DFT results

BaGaAlSe4 (P4/nbm, No. 125), +1.5% biaxial strain in the (001) plane / optPBE-vdW (remark: without LO-TO splitting) / highest Γ-point phonon frequency 375 cm⁻¹